Simulation summary

r2SCAN+U predicts that Ni2BaRb2O5 [Cmcm] has a formation energy of -1.51 eV per atom.

DFT-r2SCAN gives tetragonal spinel magnesium manganite a density of 4.33 g/cm³, an energy above competing phases of -7 meV/atom and a cohesive energy of 5.15 eV/atom.